Within DFT (LDA), Cu3Au-type MgPt₃ is found to have a DOS near EF (about ±0.2 eV) of 0.904 states/eV per atom and a mean magnitude of the group velocity on the Fermi surface of 4.361 10⁵ m/s.
Within DFT-PBEsol, Pt substituting for Hf in rock-salt HfN (space group Fm-3m) (1 in 16) is found to have a DOS near EF (about ±0.4 eV) of 0.290 states/eV per atom.
cubic La₃UAs₄ (space group Pm3̄m) was studied in DFT-PBEsol, where its mixing energy relative to UAs and LaAs in the Fm3̄m structure equals 55.67 meV/atom, its polycrystalline Poisson's ratio ν (Hill average) equals 0.256, its vL (polycrystal) equals 4.272 km s⁻¹, its S-wave velocity of the polycrystalline material equals 2.448 km s⁻¹ and its Debye temperature from elastic wave velocities equals 269.6 K.
tetragonal Pb₄Sb₂O (space group I4mm) was studied in SevenNet-0 (machine-learned potential) (remark: doubtful: it relaxed to a cell whose proportions differ from the given one's by over 8%), where its heat of formation equals -0.21 eV/atom.
Within HISS, a neutral vacant cobalt site (VCo) in rhombohedral Hf₂CoNiSi₂ (space group R3m) (24-atom supercell) is found to have a DOS near EF (about ±0.4 eV) of 0.120 states/eV per atom, a spin polarization near EF of -32.94 %, a total spin magnetic moment of the cell of 2.868 Bohr magnetons and a largest atomic spin magnetic moment of 1.119 Bohr magnetons.
hexagonal Hf₂AsP (space group P6₃/mmc) was studied in DFT-HSE06, where its calculated bandgap equals 0.00 eV.
Within r2SCAN-L, the (010) surface of NaHgSe (space group C2/m) (13.4 Å film) is found to have a VBM depth below vacuum of 4.87 eV.
The neutral hafnium self-interstitial (Hfᵢ) in hexagonal HfZr₂ (space group P6/mmm) (supercell size: 36 atoms, chemical potential limit: Zr-rich) was studied in N12 (remark: doubtful: it includes the strain energy of another functional's geometry), where its formation enthalpy equals 4.52 eV.
Within DFT-HSE06, FeNi5Pt8In2 (space group Fmmm) (remark: doubtful: it includes the strain energy of another functional's geometry) is found to have a mixing energy relative to Fe₃Pt₄In and Ni₃Pt₄In in the Pmmm structure of -26.48 meV/atom.
A neutral Sb-on-Ga antisite (site 3 of 6) in Ga6PAs4Sb (space group Pmm2) (24-atom cell, from the pure elements) was studied in DFT (LDA) (remark: doubtful: it includes the strain energy of another functional's geometry), where its formation enthalpy equals 2.00 eV.
Within DD-RSH-CAM, rhombohedral LaBiPbSnO₆ (space group R3) is found to have a calculated bandgap of 3.72 eV.
Within DFT-PBEsol, monoclinic Ca₂Co₅Ge₄ (space group C2/m) is found to have a cell volume per atom of 15.7 Å^3/atom.
Within DFT-HSE06, orthorhombic YPdGe₂ (space group Cmcm) is found to have a calculated bandgap of 0.00 eV.
Within MACE-MPA-0 (machine-learned potential), the tetragonal Zr₂TiNi (110) surface (space group P4mm) (film 8.7 angstroms in thickness) is found to have a γ_surf of 1.48 J/m2.
the orthorhombic Mg₂YNi (110) surface (space group Cmcm) (film 11.1 angstroms in thickness) was studied in DFT-r2SCAN, where its calculated bandgap equals 0.00 eV.
Within DFT-r2SCAN, tetragonal RhCu₂In (space group I4̄m2) is found to have a lattice parameter along the a axis of 3.927 Å, a unit cell dimension c of 7.375 Å, a D_calc of 10.07 g/cm³, an average distance from each atom to its closest neighbor of 2.694 Å and a minimum atomic pair distance r_min of 2.694 Å.
Within r2SCAN+SOC, the trigonal Y₂Cu₂GeSn (112̄0) surface (space group P3m1) (film 6.5 angstroms in thickness) is found to have an E_vac − EF of 4.14 eV.
monoclinic Hf₂Sn₂PtSe₁₀ (space group Cm) was studied in rVV10, where its heat of formation equals -0.68 eV/atom.
A neutral carbon interstitial defect (Cᵢ) in tetragonal Ca₂PtPd₃Al₄ (space group P4̄m2) (30-atom supercell) was studied in DFT-r2SCAN, where its maximum change in position of a host atom equals 0.481 Å.
Within r2SCAN+SOC, a neutral Rh vacancy (14-fold site) in Ti2NbRh3 (space group P4/mmm) (24-atom cell, from the pure elements) (remark: doubtful: it includes the strain energy of another functional's geometry) is found to have a formation enthalpy of 2.23 eV.
Within PBEsol+DMFT, a neutral Mg vacancy in Mg2In3MnS8 (space group R-3m) (28-atom cell) is found to have a maximum PM-phase persistent d-shell moment of 3.306 Bohr magnetons and a largest instantaneous d-shell moment m_inst of 3.520 Bohr magnetons.
A phosphorus dopant on a sulfur site (PS) in tetragonal Cs₂NbSBr₅ (space group I4mm) (site fraction 1/4) was studied in DFT-PBEsol, where its calculated largest spacing between adjacent energy levels near the Fermi level equals 0.764 eV and its calculated energy gap between occupied and unoccupied states equals 0.000 eV.
Within DFT-r2SCAN, a gallium dopant on an indium site (GaIn) (site 1 of 4) in a sheet of In₄Se₃S (12.5% Ga-doped) is found to have a VBM depth below vacuum of 6.28 eV.
Within PET-OMAD-S (machine-learned potential), Pb substituting for Sn in Y4SnBi2 (space group I-42d) (1 in 4) is found to have a ΔE_sub of 0.46 eV.